compound	symmetry	functional	highest polar longitudinal frequency [cm-1]
BaTm2ZnO5	Pnma, orthorhombic	r2SCAN	616
BaCu(PO4)F	P212121, orthorhombic	r2SCAN and HSE06	1143
Tl2ZnI4	P21, monoclinic	r2SCAN and r2SCAN+rVV10	190
AuTeI	P21/c, monoclinic	r2SCAN and r2SCAN+rVV10	184
FeTiSbO6	P42nm, tetragonal	r2SCAN+U and HSE06	795
Li8GeO6	P63cm	r2SCAN	820
Zr2Ni2InBi	I-42d	r2SCAN	244
Bi2Cu(SeO3)4	P21/c	r2SCAN and HSE06	842
Na2PtH4	I4/mmm	r2SCAN	1818
MnOF	C2/m, monoclinic	r2SCAN+U and HSE06	839
Ba2IrNbO6	Fm-3m, cubic	r2SCAN	701
NaGaCr2O8	C2/m, monoclinic	r2SCAN	1067